DFT results

Crystal, System, Theory, Remark, Result
"Cu at the Rh/β-Si3N4 coincidence phase boundary, (111) plane of Rh against (0001) plane of β-Si3N4", "most open Rh site substituted (one solute per 1.56 nm²), 25:3 commensurate cells, misorientation 30°, Si3N4 strains 2% and 2%", r2SCAN, "not checked against measurements; an idealized interface, with no sites tried inside the Si3N4", segregation energy from a substitutional site in bulk Rh (negative if bound) -0.51 eV
Mo at the Σ5 (001) twist grain boundary in fcc Rh, "replacing Rh at the most compressed boundary site, coverage of one solute atom per 0.72 nm²", r2SCAN, this method missed its lab check, segregation energy from a substitutional site in bulk Rh (negative if bound) 0.05 eV
Cu segregant at the Ti-terminated Rh(111)/TiN(111) coincidence interface, "areal solute density 1/1.00 nm⁻², commensurate 16:13 surface cells, θ = 13.9°, ε(TiN) = -0.4%, -0.4%", PBEsol, "not checked against measurements; an idealized interface, with no sites tried inside the TiN", segregation energy from a substitutional site in bulk Rh (negative if bound) (most stable site) -0.18 eV
Ti at the coincidence interface of Rh(111) with Al-terminated α-Al2O3(0001), "most stable interstitial site, one solute atom per 0.75 nm², matched at 3:1 surface cells, rotated by 30°, Al2O3 strained by -2.2% and -2.2%", r2SCAN, "not checked against measurements; an idealized interface, with no sites tried inside the Al2O3; the cell's two interfaces act on each other across the thin layer; the host has moments that may be an artifact", segregation energy from a substitutional site in bulk Rh (negative if bound) 0.89 eV